With r2SCAN, we obtain for NiPt2 (space group I4/mmm) a modulus of rigidity of 97.5 GPa, an E of 259 GPa, a Poisson's ratio of 0.33, a density ρ of 17.9 g/cm^3, a hydrostatic bulk modulus of 247 GPa and a universal anisotropy index A^U of 0.44.
Calculations on Mn₂Ba₃O₅F₂ (space group I4/mmm, No. 139) with r²SCAN+U yield a first-neighbor distance r(Mn–O) of 1.97 angstrom, a first-neighbor distance r(Ba–O) of 2.67 angstrom and a first-neighbor distance r(Ba–F) of 2.77 angstrom.
With r2SCAN, we obtain for Pd8GeP2 (space group C2/m) a Bader partial charge averaged over Pd sites of -0.08 e, a Bader partial charge averaged over Ge sites of 0.47 e and a Bader partial charge averaged over P sites of 0.08 e.
With r2SCAN, we obtain for SnIr₂Ti₂ (space group P4/mbm, No. 127) a DOS at EF with SOC of 0.19 per eV per atom.